crystal & system & theory & remark & ΔE per H for filling the vacancy from H$_{2}$(g), q = 0 (empty) → +1 (filled), E$_{F}$ = E$_{CBM}$ (negative = favorable) [eV] & ΔE per H for filling the vacancy from H$_{2}$(g), q = +2 (empty) → +1 (filled), E$_{F}$ = E$_{CBM}$ (negative = favorable) [eV] \\
\hline
substitutional hydrogen on an oxygen site, H_O, in amorphous indium gallium tin oxide (In:Ga:Sn = 1:1:1) & mean over sites & HSE06 (relaxed in HSE06) & a learned potential made the glass; not checked against measurements & -0.21 & -0.17 \\